DFT results

[r2SCAN] Co2FeMn(210) surface (space group Fm-3m, No. 225): surface energy per unit area = 2.68 J m⁻²
[RPBE] Ga4GeAs3(110) surface (space group P-43m, No. 215): RPBE-calculated hydrogen adsorption energy ΔE_H* = -0.44 eV, OH adsorption energy (RPBE) = -0.35 eV, RPBE adsorption energy of H relative to that of OH = -0.09 eV
[HSE06] Mg4TcN5 (space group I-4): formation energy = -0.53 eV per atom
[r²SCAN+rVV10] Sm3AsS3 (space group R3c, No. 161): formation energy = -2.23 eV per atom
[r²SCAN+U+rVV10] Mn2Se4O13 (space group P-3, No. 147): magnetic moment per atom = 0.00 Bohr magnetons per atom
[r2SCAN] Be3GePN5 (space group Pna2_1, No. 33): formation energy = -1.00 eV per atom
[r²SCAN+rVV10] corundum-type Ta2Mg4O9: formation energy = -3.16 eV per atom
[r²SCAN+U] Hf3W2P6O24 (space group R3, No. 146): formation energy = -2.77 eV per atom